Simulation summary

Crystal & System & Theory & Remark & ε(+1/-1) − E_VBM, Si [eV] \\
\hline
interstitial N near the interface of SiO2 on Si(001) (model 2) & 1.3 Å into the Si from interface 1, bonded to 3 Si at charge +1, bonded to 3 Si at charge -1 & HISS & one site in one model; includes a wider rearrangement of the stack; the defect moves or rebonds away from this site; the same calculation in HSE06 missed its lab check & 1.05 \\